First-principles data

With HISS, we obtain for an O vacancy with 2 Al in place of Zr and Hf beside it near the interface of orthorhombic Hf0.5Zr0.5O2(100) on amorphous SiO2 (at a depth of 0.7 Å in orthorhombic Hf0.5Zr0.5O2, measured from interface 1) (remark: one site in one model; shallow levels aren't counted; includes a wider rearrangement of the stack) a stable charge state with the Fermi level at the VBM of orthorhombic Hf0.5Zr0.5O2 of 0.00 e and a stable charge state with the Fermi level at the CBM of orthorhombic Hf0.5Zr0.5O2 of -2 e.